crystal	symmetry	measured	functional	result
BiInS2	P21/m	-	HSE06	calculated least direct gap 0.25 eV; density 6.00 g/cm³; energy above competing phases 24 meV/atom
ZrMo2O8	Pmn21	ZrMo2O8 (monoclinic, C2/c): density 4.771 g/cm³ (powder, X-ray density, X-ray diffraction)	HSE06	calculated least direct gap 4.97 eV; calculated band gap with spin-orbit coupling 4.86 eV; density 3.39 g/cm³; energy above competing phases -44 meV/atom